DFT results

[HSE06 + transition-state theory with r2SCAN prefactors] interstitial H in amorphous InGaZnO4 (cooled at 3 K/ps), mean over samples (remark: a learned potential made the glass; the activation energy is too high, to judge by measurements): log10 D (cm²/s) at 100 °C, EF at the CBM, with trapping in charge state -1 = -17.4, log10 D (cm²/s) at 200 °C, EF at the CBM, with trapping in charge state -1 = -14.0